First-principles data

When an ordered monolayer of the alkene C6H12 (C-H* + R-CH=CH2 → C-CH2CH2R*, R = butyl) on H-passivated diamond(111) surface, with every outermost C atom capped by one H (packing density 4.56 molecules/nm², 1 per supercell) is calculated with rev-vdW-DF2 (remark: this kind of calculation missed its lab check), the monolayer thickness (from the uncoated surface's top atom to the molecules', not counting H) is 7.6 Å.
When [Pt(C2O4)(OH)2(H2O)2](aq) (octahedral, singlet, ligand bound by 2 carboxyl O; ligand, in any protonation state: oxalate) is calculated with B3LYP-D4/C-PCM with 12 explicit outer waters, the mean bond length from Pt to the ligand's carboxyl O is 2.016 Å, the mean bond length from Pt to hydroxide is 1.994 Å, the mean bond length from Pt to water is 2.052 Å, the number of hydrogen bonds donated to the outer waters is 6 and the number of hydrogen bonds accepted from the outer waters is 5.